compound  functional  remark  barrier height Φ_Bn [eV]  barrier height Φ_Bp [eV]  measured
cubic CdSe (111)A covered by fcc Au (111), lattice match 4  r2SCAN+rVV10 with HSE06 band edges  this method failed a lab check: a barrier's change between two metals on one substrate  0.461  0.929  Au on CdSe: Schottky barrier for electrons 0.49 eV (vacuum-cleaved, photoresponse)
4H SiC (10-10) covered by WC-type MoP (10-10)  r2SCAN+rVV10 with HSE06 band edges  this method failed a lab check: a barrier's change between two metals on one substrate  1.54  1.61  -